First-principles data

## a single Ru adatom at an A step (with a square microfacet) of Ru(0001)
r2SCAN+rVV10 results
remark: this method missed its lab check on barriers; the slab's magnetism may be an artefact
step-edge diffusion barrier (hopping along the step's foot): 1.007 eV
downhill hopping barrier across the step, from the upper edge: 0.948 eV
step-descent barrier by exchange, from the upper step edge: 0.488 eV